Calculated properties

RPBE on r²SCAN geometries run on zirconium diboride (P6/mmm), dissolved Pd, rich limits set by the pure elements or spontaneous vacancies, ignoring other compounds (remark: the same calculation in r2SCAN missed its lab check; may not be converged with the cell's size; this route is in doubt) finished: activation energy for Zr-vacancy-mediated diffusion at equilibrium under Zr-rich conditions, referenced to the most stable site = 11.50 eV, equilibrium activation energy for diffusion by the Zr vacancy mechanism, relative to its most stable site (B-rich limit) = 6.12 eV